Crystal & Space group & Functional & Bulk modulus [GPa] \\
\hline
As4O8 & C2/c & r2SCAN+rVV10 & 20 \\